Calculated properties

When the band of the O-H stretch of hydrogen-bonded OH bonded to two Al (the higher in wavenumber of 2 such; one mode per cell) on Al2O3 (amorphous, surface OH: 7.2 nm⁻²) (computational cell 1.1 nm² in area) is calculated with GGA-PBEsol (remark: such values missed their lab check in r2SCAN+rVV10; one small patch, and a learned potential made the glass), the harmonic vibrational frequency is 3331 cm⁻¹. We ran optB86b-vdW on r2SCAN geometries on Li at the Ti position (Li_Ti) in orthorhombic Si2 Ti1 [Cmcm] (element-rich limits at μi = μi(pure element) or where a vacancy formation energy reaches zero, other compounds neglected) (remark: not checked against measurements) and found that its solution energy of Li under Ti-rich conditions, relative to bulk Li is 2.12 eV and its solution energy of Li under Si-rich conditions, relative to bulk Li is 0.42 eV. When Ba at the Zn position (Ba_Zn) in orthorhombic Mg1 O2 Zn1 [Pmc2_1] (alloy with ordered site occupancies) is calculated with HSE, the ZPL of the conduction-band-to-defect transition (initial charge state +1) is 3.64 eV, the dFC (electron capture, initial charge state +1) is 0.97 eV, the mean phonon energy ħω for electron capture at q = +1 is 50 meV, the lower bound on the electron–phonon coupling strength (Huang–Rhys S) for electron capture at defect charge +1 is 19.5, the classical electron capture barrier ΔEb (initial charge +1) is 1.85 eV and the emission peak energy for radiative electron capture in charge state +1 is 2.67 eV. When SiH2I2* → SiHI2* + H* on the Si-terminated tetragonal MoSi2(112) surface with 4.0 N(CH3)2/nm² preadsorbed (slab area 1.24 × 10⁻¹⁴ cm² per cell) is calculated with optB88-vdW//rev-vdW-DF2 (remark: the same calculation in rev-vdW-DF2 missed its lab check on clean surfaces' barriers; it binds differently on the clean surface), the change in apparent activation energy relative to the clean surface, both measured from the gas phase is 0.83 eV. When an O atom (bonded to 2 Ga and 1 Zn; 3.01 Å from the defect) at an O vacancy (charge 0; the missing O was bonded to 3 In; nearest metals In at 1.4 Å, In at 2.1 Å, In at 2.2 Å, Ga at 3.1 Å and Zn at 3.3 Å) in amorphous In-Ga-Zn-O (In:Ga:Zn = 2:3:1) is calculated with HSE06 on r2SCAN geometries (remark: such values missed their lab check; a learned potential made the glass), the C_Q(¹⁷O) is 5.86 MHz. We ran r2SCAN+rVV10 on a shorted capacitor of wurtzite ZnO (0001) between Ti(0001) electrodes (8 cation planes thick, hcp Ti strained to fit the film, single domain, planes counted from the interface that the polarization points away from) (remark: not checked against measurements; an electrode reconstructed; an interface reacted) and found that its local density of states at the Fermi energy in cation plane 7 is 0.065 per eV per cation and its local density of states at the Fermi energy in cation plane 8 is 0.13 per eV per cation. We ran r2SCAN on r2SCAN+rVV10 geometries on a C atom (in C4H12N2Ti; bonded to 3 H and N; C-N 1.46 Å; one of 3 alike) of the adsorbed product of the step Ti(NMe2)3* → Ti(NMe2)2* + NMe2* (earlier: Ti(NMe2)4 dissociates at its bond to NMe2) on pristine molybdenum (110) substrate (adsorption density 0.89 nm⁻²) (remark: the product may have lower forms) and found that its net Bader charge of the carbon atom in the ground state is 0.28 e, its C Bader charge (core-hole state, incl. hole charge) is -0.80 e and its adsorbate Bader electron gain in the core-hole state (overstates charge transfer) is 0.62. We ran r2SCAN with a full core hole on the mean spectrum of 8 random O atoms in amorphous In-Zn mixed oxide with a molar In-to-Zn ratio of 1:2 (melt-quench model no. 3, without defects, 1 eV smearing, energy calibration from the experimental ZnO peak position) (remark: such values missed their lab check; a learned potential made the glass) and found that its onset energy of the oxygen K-edge NEXAFS spectrum at the 0.25 Mb level is 531.80 eV, its O K-edge XAS intensity-weighted average energy (IWAE, 528–548 eV) is 538.59 eV, its energy of the 1st of 2 peaks in the oxygen K-edge X-ray absorption spectrum is 534.2 eV and its energy of the 2nd of 2 peaks in the O K-edge XANES is 537.4 eV.